Simulation summary

Compound & System & Functional & Remark & E$_{mix}$ (reference: Al$_2$TeSe and Ga$_2$TeSe sheets of the same type) [meV atom⁻¹] \\
\hline
Al4Ga2Te3Se3 & sheet & DFT (LDA) & doubtful: the cell and its end members may not have kept one structure & -9.786 \\